Within PBE+D3, Zn2SnGeO6 (space group R3) (remark: doubtful: it includes the strain energy of another functional's geometry) is found to have a mixing enthalpy with respect to R3̄ ZnSnO₃ and R3̄ ZnGeO₃ of 8.785 meV per atom.